First-principles data

GGA-PBEsol run on GaAl₃As₃Sb [R3m, no. 160] finished: bulk elastic modulus = 66 GPa
GGA-PBEsol run on TiSi₂S₆ [P3̄1m, no. 162] finished: bulk elastic modulus = 109 GPa
LDA run on SnMoTe₄ (tin molybdenum telluride) [Cm, no. 8] finished: bulk elastic modulus = 45 GPa
GGA-PBEsol run on Fe₃RuSi₄ (iron ruthenium silicide) [Im3̄m, no. 229] finished: bulk elastic modulus = 260 GPa
GGA-PBEsol run on Pt4Pd4ZnAg [C2/m] finished: bulk elastic modulus = 218 GPa
r²SCAN run on Gd₂Ni₂Si₅Ge [Amm2, no. 38] finished: bulk elastic modulus = 117 GPa
GGA-PBEsol run on LiAl2NbO6 [R3] finished: bulk elastic modulus = 165 GPa
HSE run on Ti₃GeN₄O₂ [P1, no. 1] finished: bulk elastic modulus = 104 GPa